First-principles data

Calculations on AgCu in R-3m with WC (remark: doubtful: it includes the strain energy of another functional's geometry) yield a formation energy of 0.11 eV per atom.

With HSEsol, we obtain for the (110) surface plane of CoFe2MnNi2 in P4mm (t_film = 6.9 Å) (remark: doubtful: it includes the strain energy of another functional's geometry) a surface energy of 1.51 J/m².

With HSE06 hybrid DFT, we obtain for the (10-10) surface of MgSc2B6 in P6/mmm (18.6 Å film) a calculated band gap of 0.00 eV.

Calculations on Cu2CdGeSTe3 in Cm with PET-MAD-S 1.6 (machine-learned potential) yield a formation energy of -0.30 eV per atom.

Calculations on a neutral Ca(Mn) center in BaCaMn2O5 in P4/mmm (periodic cell with 36 atoms) with r²SCAN+rVV10 (remark: not the ground state) yield a density of states within about 0.4 eV of the Fermi level of 0.138 states/eV per atom, a spin polarisation near the Fermi level of 99.68 %, a net spin moment of the cell of 27 μB and a largest spin moment on one atom of 3.471 μB.

With r²SCAN+SOC, we obtain for pentatantalum trisilicide in Fmmm a density of states within about 0.4 eV of the Fermi level of 0.335 states/eV per atom.

Calculations on C5Ta3Zr2 in I4/mmm with DFT (PBEsol) yield a density of states within about 0.4 eV of the Fermi level of 0.283 states/eV per atom.

Calculations on Al6Ir3Rh in P3m1 with vdW-DF2 yield a density of states within about 0.4 eV of the Fermi level of 0.501 states/eV per atom.

With DFT (PBEsol), we obtain for the (100) surface plane of Br2Cl4Rb2Ti in I4/mmm (t_film = 7.1 Å) an ionization potential of 6.75 eV.

Calculations on BaMg in P4/mmm with DFT (PBEsol) yield a volume of 39.2 Å³ per atom.

With r²SCAN+SOC, we obtain for the (001) surface of Zr2BN in Cmcm (8.0 Å film) (remark: doubtful: it includes the strain energy of another functional's geometry) a surface energy of 2.64 J/m².

With r2SCAN meta-GGA, we obtain for C4RuSr3 in C2/m a calculated band gap of 0.00 eV.